DFT results

With GGA-PBEsol, we obtain for neutral nitrogen at an interstitial site (Nᵢ) in Ti₂NbCo₂Al₃ in Pmm2 (periodic cell with 32 atoms) a D(E) averaged from about 0.4 eV below to about 0.4 eV above EF of 0.872 states/eV per atom, a spin polarization ratio near the Fermi energy of 5.93 %, a total spin magnetic moment of the cell of 4.588 Bohr magnetons and a highest spin moment of any atom of 0.638 Bohr magnetons. With DFT-LDA, we obtain for a neutral nickel monovacancy (V_Ni) in YbNi₄P₂ in P4₂/mnm (periodic cell with 28 atoms) a D(E) averaged from about 0.4 eV below to about 0.4 eV above EF of 0.693 states/eV per atom. Calculations on neutral tellurium on the sulfur site (Te_S) (site 2 of 2) in Hf₃S₂SeTe₃ in Cm (periodic cell with 27 atoms) with HISS yield a D(E) averaged from about 0.4 eV below to about 0.4 eV above EF of 0.051 states/eV per atom. With r²SCAN, we obtain for Sn₂Si₆C₇Ge in R3m a D(E) averaged from about 0.4 eV below to about 0.4 eV above EF of 0.088 states/eV per atom. With r²SCAN, we obtain for a cobalt atom occupying a tin lattice site (Co_Sn) in NiAs-type IrSn (5.56% Co-doped) a D(E) averaged from about 0.4 eV below to about 0.4 eV above EF of 0.441 states/eV per atom, a spin polarization ratio near the Fermi energy of -10.28 %, a total spin magnetic moment of the cell of 2.969 Bohr magnetons and a highest spin moment of any atom of 2.376 Bohr magnetons. Calculations on an iron atom occupying a nickel lattice site (Fe_Ni) (site 2 of 2) in RhNi₄Cu₁₅ in P4/mmm (25% Fe-doped) with GGA-PBEsol yield a D(E) averaged from about 0.4 eV below to about 0.4 eV above EF of 0.798 states/eV per atom, a spin polarization ratio near the Fermi energy of -19.15 %, a total spin magnetic moment of the cell of 2.84 Bohr magnetons and a highest spin moment of any atom of 2.716 Bohr magnetons. With HSE, we obtain for a carbon atom occupying a phosphorus lattice site (C_P) (site 1 of 2) in MgPtP in Pmc2₁ (substituted fraction x = 1/8) a D(E) averaged from about 0.4 eV below to about 0.4 eV above EF of 0.155 states/eV per atom. Calculations on Ti₃Ru₃Ir₂PtSn₃ in Imm2 with r²SCAN yield a D(E) averaged from about 0.4 eV below to about 0.4 eV above EF of 0.323 states/eV per atom, a G_Hill of 96.20 GPa, a modulus of elasticity (Hill average) of 251.9 GPa, a mixing enthalpy with respect to I-4m2 TiRuIrSn and I-4m2 TiRuPtSn of -1.249 meV/atom, a VRH Poisson's ratio of 0.309 and an isotropic aggregate VP of 5.346 km s⁻¹.